{"formula": "monoclinic zirconia", "case": "pair made of H in an interstitial position and Ta at the Zr position (H_i–Ta_Zr), energetically preferred configuration in each charge state", "xc": "HSE06", "remark": "not checked against measurements", "change in defect formation energy at -1.5% volumetric strain under hydrostatic deformation, charge state 0 [meV]": -53, "change in defect formation energy at +1.5% volumetric strain under hydrostatic deformation, charge state 0 [meV]": 55, "change in defect formation energy at -2% biaxial strain in the (001) plane for charge state 0 [meV]": 52, "change in defect formation energy at +2% biaxial strain in the (001) plane for charge state 0 [meV]": -21, "formation energy change ΔE_form of the defect in charge state 0 (uniaxial stress ∥ [100], -1% strain) [meV]": -6, "formation energy change ΔE_form of the defect in charge state 0 (uniaxial stress ∥ [100], +1% strain) [meV]": 4}
{"formula": "niobium nitride", "sg": "P-6m2", "case": "Zn_i diffusion", "xc": "r2SCAN", "net Bader charge of the Zn atom in the transition state [e]": 0.41, "μ(Zn) at the transition state [Bohr magnetons]": 0, "V_rel (saddle point) [Å³]": 23.4, "nearest zinc-nitrogen distance at the transition state [Å]": 1.85, "nearest zinc-niobium distance at the transition state [Å]": 2.27}
{"formula": "CH3* on Si-terminated C54-TiSi2(111) precovered by F* at 15.4 nm⁻²", "case": "A = 1.36 nm²", "xc": "rev-vdW-DF2", "remark": "the surface itself rearranges; the layer rearranges into a higher form than its reference, and a lower one may exist; the layer has a lower arrangement that the search missed; may include a further rebuilding of the surface", "shortest C–Si bond length between adsorbate and surface [Å]": 1.85, "adsorbate C–H bond length [Å]": 1.10}
{"formula": "gaseous CrF", "case": "name: chromium monofluoride", "xc": "binary-encounter-Bethe (BEB) theory on G0W0 levels//ωB97X-D3(BJ)", "remark": "not checked against measurements", "maximum total electron ionization cross section σ_max [Å²]": 5.86, "electron impact energy at maximum σ_ion [eV]": 96}
{"formula": "near-interface Si vacancy at nitrided SiO2 on the polar faces of 4H-SiC", "case": "0.6 Å into the 4H-SiC from interface 1, the Si face, (0001), of 4H-SiC against nitrided SiO2, at a site bonded to 3 C + 1 N", "xc": "HISS", "remark": "one site in one model; the same calculation in HSE06 missed its lab check", "defect effective U parameter centered on charge state -3 [eV]": 0.63}
{"formula": "a-Zr2Al2O7", "case": "reaction Al-O + H2 → Al-H + H-O of one molecule with one Al-O bond, at one typical 1.83 Å bond of the attacked AlO5 unit, leaving O shared by 2 Al and 1 Zr, its other bonds at 105° and 152° to this one", "xc": "transition-state theory on r²SCAN+rVV10", "remark": "not checked against measurements; a learned potential made the glass; other bonds change too; no tunnelling or back reaction", "log10 of the pre-exponential factor in s⁻¹ at 25 °C, including the zero-point contribution": 12.9, "log10 of the pre-exponential factor in s⁻¹ at 400 °C, including the zero-point contribution": 12.5, "log10 of the pre-exponential factor in s⁻¹ at 900 °C, including the zero-point contribution": 12.2}
{"formula": "polar orthorhombic (Pca21) HfO2 with Ce on 12.5% of the cation sites", "case": "(001)-oriented film at 0% epitaxial strain, biaxial, one Hf28Ce4O64 special quasirandom structure, uniform switching through the t-phase", "xc": "r²SCAN+rVV10", "VTS per cation [Å³]": 34.11, "computed VBM–CBM gap (at the transition state) [eV]": 2.55}
{"formula": "hydroxylated monoclinic HfO2(-111), with 2.3 terminal OH and 2.3 bridging OH per nm²", "case": "band of the antisymmetric C-H stretch of CH2 bonded to two C (mixed with the antisymmetric C-H stretch of CH2 bonded to C and Si; one mode per cell) at the reacting site after the step O-H* + Si(nPr)Cl3 → O-Si(nPr)Cl2* + HCl, 1.3 nm² cell", "xc": "r²SCAN+rVV10", "remark": "not checked against measurements; the product may have lower forms", "integrated IR absorption intensity per cell, polarised along the surface normal [km/mol]": 0.6}
{"formula": "4H-silicon carbide", "case": "Ru at the Si position (Ru_Si), 4H, hex. Si site, net charge +1, 1 unpaired spin, 1E+20 defects/cc, excl. free-carrier scattering, orientation avg.", "xc": "PBEsol (partly with r²SCAN force constants) + T-matrix and Boltzmann transport", "remark": "the same calculation in r2SCAN missed its lab check on dopants that give free carriers; the defect's scattering is probably a little low; leaves out scattering by the defect's spin or reorientation; rough, as its electronic state depends on the k-points; the force constants are rough; sensitive to a small gap between the defect's levels", "κL (300 K, defect IFC perturbation only) [W/m-K]": 281}
{"formula": "(0001)-oriented α-Al2O3 with a hydroxylated surface, 15.3 bridge-bonded OH per nm²", "case": "reaction O-H* + Sb(OEt)3 → O-Sb(OEt)2* + EtOH (first ligand exchange), surface supercell of 1.37 nm²", "xc": "transition-state theory on HSE06-D3(BJ)//r²SCAN+rVV10", "remark": "r2SCAN+rVV10 missed its lab check on barriers", "log10 of the rate constant in s⁻¹ from the adsorbed state at 100 °C": 4.0, "log10 of the rate constant in s⁻¹ from the adsorbed state at 200 °C": 5.8, "log10 of the rate constant in s⁻¹ from the adsorbed state at 300 °C": 7.0, "log10 of the rate constant in s⁻¹ from the adsorbed state at 400 °C": 7.8}
{"formula": "gas-phase dissociation CoCl2(OMe2) → CoCl(OMe2) + Cl", "xc": "CCSD(T)//ωB97X-D3(BJ)", "remark": "not checked against measurements", "bond cleavage energy at 0 K [eV]": 3.82}
{"formula": "interstitial Al in amorphous As2Se3", "case": "EF halfway between the valence and conduction band edges", "xc": "DD-PBE0 on r²SCAN geometries", "remark": "the same calculation in r2SCAN missed its lab check; a learned potential made the glass; the guest binds to a flaw of the glass in some cells", "most stable charge state [e]": 1}
{"formula": "protonolysis reaction SiCl(CH3)3(g) + CH3SH(g) → Si(CH3)3(SCH3)(g) + HCl(g)", "xc": "ωB97X-D3(BJ)", "length of the reacting Si–Cl bond in the first reactant [Å]": 2.08, "Si–Cl Mayer bond order in the first reactant (reacting bond)": 1.09, "q_Hirshfeld(Si) in the first reactant [e]": 0.39, "length of the reacting H–S bond in the second reactant [Å]": 1.34, "Mayer bond order in reactant 2 of the H–S bond involved in the reaction": 0.98}
{"formula": "cluster of 6 Sb atoms on a MoSe2 monolayer", "case": "without surface reaction", "xc": "r²SCAN+rVV10", "remark": "this method missed its lab check; the flat form isn't level", "relative energy of the upright or heaped isomer with respect to the flat-lying isomer [eV]": -1.88}
{"formula": "amorphous indium zinc oxide with an atomic In:Zn ratio of 5:1", "case": "O atom (bonded to 4 In at 2.03 to 2.28 Å), undefected host, quenched structure no. 5", "xc": "r2SCAN", "remark": "such values missed their lab check; a learned potential made the glass", "oxygen-17 quadrupolar coupling C_Q [MHz]": -3.43, "EFG asymmetry parameter η": 0.80}
{"formula": "CH3CH2I* dissociation to CH2CH2I* + H* on PF3/Mo(110) with 3.6 PF3 species/nm²", "case": "A = 1.12 nm²", "xc": "r²SCAN+rVV10//rev-vdW-DF2", "remark": "the same calculation in rev-vdW-DF2 missed its lab check on clean surfaces' barriers; the saddle is mainly another motion than the bond's breaking; further bonds break past the saddle", "Ea from the adsorbed reactant [eV]": 0.19, "reverse activation barrier from the separately adsorbed products [eV]": 0.83}